compound  system  method  remark  Ru 3d5/2 core-level binding energy relative to E_F (calibrated against one experimental peak) [eV]  ΔE_B(Ru 3d5/2) relative to the substrate line [eV]
0.25 ML O(hcp)/Ru(0001)-(2×2)  surface Ru atom (bonded to O and 9 Ru, and to I of the adsorbate; 1.1 Å below the adsorbate-free surface's top heavy atom; one of 3 alike) beside intact adsorbed TiI4, adsorbate coverage of 0.99 per nm²  PBEsol ΔSCF on r2SCAN+rVV10 geometries  its lab check passed, but had no case like this; partly dissociated, with a bond stretched by over 18%; at best metastable, as a reacted form is lower; a bond of the surface opens  280.12  0.13